## BN [F-43m], Znᵢ diffusion, path: the lowest for long-range travel, charge +2
HSE06 results
remark: a rival form or path lies close; not checked against measurements
lowest principal value of the elastic dipole difference, saddle point minus orientation-averaged ground state (positive = expansive): -8.0 eV
ΔP2 (ΔP1 ≤ ΔP2 ≤ ΔP3), principal values of the saddle-point elastic dipole minus the orientation-averaged ground-state dipole, positive = expansive: -0.9 eV
largest principal value of the saddle-point elastic dipole tensor relative to the orientationally averaged ground-state dipole tensor (positive for lattice expansion): 20.3 eV

## amorphous multicomponent oxide with In, Ga and Zn cations in a mole ratio of 5:1:3, O atom (bonded to 1 In, 1 Ga and 1 Zn; 3.44 Å from the defect) at interstitial H (charge -1; as H on metal; nearest metals Zn at 1.7 Å, Zn at 1.8 Å, Zn at 1.9 Å, In at 3.3 Å and In at 3.3 Å)
r2SCAN results
remark: not checked against measurements; a learned potential made the glass; usually not the lowest form at this charge; without the cell's charged background, about 0.2 eV higher per unit of positive charge; with the core hole its sign may differ
O 1s binding energy shift in the initial-state approximation, relative to the O mean in the pristine film: -0.55 eV
initial-state contribution to the O 1s binding energy shift, referenced to the same atom with no defect present: 0.09 eV

## Mo₃Si film grown by thermal ALD from sequential MoO₂Cl₂ and SiH₄ exposures, in that order, on Si-terminated Mo₃Si(110), doses: 10 Pa for 2 s then 100 Pa for 10 s, with 5 s purges
a mean-field microkinetic model on RPBE//rev-vdW-DF2 (worse than guessing on published processes) results
remark: this model missed its lab check; some by-products' volatility is assumed; saturation is unsure, as dense layers rebuild the surface; no growth of Mo3Si, with solid SiO2 favoured; that may be false, as this functional puts deposition too far uphill
net number of Mo atoms deposited per unit area per cycle at 400 °C: 0.023 atoms/nm²
net number of Si atoms deposited per unit area per cycle at 400 °C: 0.045 atoms/nm²

## an isolated pair of neutral Rh and Pd atoms, lowest electronic state found, spin-unrestricted
scalar-relativistic r2SCAN results
⟨S^2⟩ at 1.4 Å separation: 3.77
⟨S^2⟩ at 1.5 Å separation: 3.77
⟨S^2⟩ at 1.6 Å separation: 3.76
⟨S^2⟩ at 1.8 Å separation: 3.77
⟨S^2⟩ at 2 Å separation: 3.78
⟨S^2⟩ at 2.2 Å separation: 3.79

## O vacancy with two H inside, in amorphous InGaO (cation ratio In:Ga = 3:1), averaged over sites
DD-PBE0 results
remark: a learned potential made the glass; not checked against measurements
H incorporation energy per atom in the vacancy, referenced to H₂ gas, charge 0 when empty and 0 when filled, Fermi level at the CBM (negative is favorable): 0.17 eV
H incorporation energy per atom in the vacancy, referenced to H₂ gas, charge +2 when empty and 0 when filled, Fermi level at the CBM (negative is favorable): 0.25 eV

## α-Si₃N₄, Y_Si center, at the 6c position, 4 × N at ⟨d⟩ = 1.74 Å, under the growth limit most favourable to the dopant (Δμ_Y = -3.22 eV, Δμ_Si = -1.6 eV, zero = pure element)
r2SCAN with HSE06 band edges results
remark: not converged with the cell's size; an unsure finite-size correction; not checked against measurements
formation energy (charge +3, Fermi level at VBM): 3.72 eV

## 4H-SiC(0001), with one OH on each top Si atom, etch step (*C)3Si(OH) + HCl(g) → (*C)3SiCl + H2O(g) (HCl replacing OH), 0.98 nm² cell
r2SCAN+rVV10 results
remark: on the hexagonally stacked one of this polytype's two terraces
outward surface dipole change per cell from before to after the step, with any gas-phase product removed: -0.09 e Å

## amorphous In-Ga-Zn oxide (In:Ga:Zn = 1:3:6), Zn atom (bonded to 4 O; 2.92 Å from the defect) at an O vacancy (charge +2; the missing O was bonded to 1 In and 2 Zn; nearest metals In at 2.3 Å, Zn at 2.6 Å, Zn at 2.9 Å, Zn at 2.9 Å and Zn at 3.1 Å)
r2SCAN results
remark: such values missed their lab check; a learned potential made the glass
⁶⁷Zn NQCC (C_Q): -21.0 MHz
EFG asymmetry parameter η: 0.23

## hydroxylated monoclinic ZrO2(-111), with 4.5 bridging OH per nm², reaction C3H9OSi* + H* → C3H10OSi at a full inhibitor layer of (dimethylamino)trimethylsilane (bound by SiMe3(NMe2) + H* → SiC3H9* + C2H7N; 3.0 per nm²), 1.33 nm² cell
transition-state theory on r2SCAN+rVV10 results
remark: this method missed its lab check on layers' densities and losses; the loss may only thin the layer
log10 of the net turnover frequency in s⁻¹ at 150 °C, neglecting competing reactions: -4.1
log10 of the net turnover frequency in s⁻¹ at 250 °C, neglecting competing reactions: 0.2
log10 of the net turnover frequency in s⁻¹ at 350 °C, neglecting competing reactions: 3.1
log10 of the net turnover frequency in s⁻¹ at 450 °C, neglecting competing reactions: 5.2

## a-In-Ga-Zn-O (In:Ga:Zn = 1:1:2) containing an H_i defect, 162-atom supercell, sample 7
HSE06 results
remark: a learned potential made the glass; not checked against measurements; the RPA puts such levels lower in energy; corrected for the glass's own relaxation
+1/-1 charge-state transition level measured downward from the CBM (each charge at its preferred site, non-hydride configurations excluded at -1): -0.74 eV
trap depth below EC of the (+1/-1) level, with the energetically preferred site taken for each charge: -0.52 eV

## bare TiSi₂ (001) substrate (C54 phase), C atom (bonded to 3 H and C; 2.9 Å above the adsorbate-free surface's top heavy atom) of intact adsorbed acetone, surface concentration Γ = 0.64 nm⁻²
PBEsol ΔSCF on r2SCAN+rVV10 geometries results
remark: not checked against measurements; the thin slab distorts; the surface is metastable, as it has a lower form
core-level C 1s binding-energy shift (relative to C bonded to 3 H and C in gaseous acetone, after adding the adsorbate-free surface's work function): -2.27 eV

## gaseous WCp(CO)(NO)⁺, doublet, cation of: carbonyl(cyclopentadienyl)(nitrosyl)tungsten
ωB97M-V//ωB97X-D3(BJ) results
relative electronic energy of the quartet state (doublet = 0): 0.26 eV

## gas-phase reaction P(tBu)Cl2 → PCl2 + tBu
ωB97M(2)//PBE0-D3(BJ) results
reaction enthalpy for bond cleavage at 298 K: 283.0 kJ/mol

## clean Cu(111) surface, reaction AlMe2(OiPr) → AlMe(OiPr)* + Me* (AlMe2(OiPr) = isopropoxodimethylaluminium) at a full inhibitor layer of acetylacetone (enol) (bound by Hacac → C5H7O2* + ½ H2; 2.7 per nm²), less one molecule per cell,, surface cell area 1.48 nm²
r2SCAN+rVV10 results
remark: not checked against measurements; the inhibitors move aside, over an unknown barrier
reaction energy before product desorption, relative to the separated reactants: -1.29 eV

## WC [P-6m2], one H atom captured by the W monovacancy, nearest neighbors of H: 1 C
r2SCAN+rVV10 on rescaled r2SCAN geometries results
remark: not checked against measurements
Eb of interstitial H to the vacancy (no ZPE, Eb > 0 for attraction): 0.90 eV
vacancy trap binding energy for the hydrogen interstitial (attraction positive, r2SCAN ZPVE included): 0.93 eV

## RhAl [Pm-3m], free-standing (110) nanofilm (thickness 1.47 nm), 7 monolayers
PBEsol + non-self-consistent spin-orbit coupling on rescaled r2SCAN geometries results
DOS at EF: 0.275 states/(eV atom)